{"formula": "Ti3CuO", "sg": "#63", "case": "(131) surface", "xc": "r²SCAN", "surface energy [J/m²]": 2.08}
{"formula": "ordered Mg0.5Hg0.5Te", "sg": "#122", "case": "(102) surface", "xc": "r²SCAN", "surface energy [J/m²]": 0.26}
{"formula": "tin(IV) sulfide", "sg": "#227", "case": "(100) surface", "xc": "r²SCAN", "surface energy [J/m²]": 0.39}
{"formula": "Na8As2Se", "sg": "#12", "case": "(201) surface", "xc": "r2SCAN+rVV10", "surface energy [J/m²]": 0.32}
{"formula": "Ba3SiI2", "sg": "Fddd", "case": "(102) surface", "xc": "r2SCAN+rVV10", "surface energy [J/m²]": 0.41}
{"formula": "Ni7AlAs2", "sg": "#139", "case": "(118) surface, no spin", "xc": "r²SCAN", "surface energy [J/m²]": 1.50}
{"formula": "barylite-1O (BaBe2Si2O7)", "case": "(110) surface", "xc": "r²SCAN", "surface energy [J/m²]": 0.93}
{"formula": "2H-aluminium nitride", "case": "(10-10) surface", "xc": "r²SCAN", "surface energy [J/m²]": 2.42}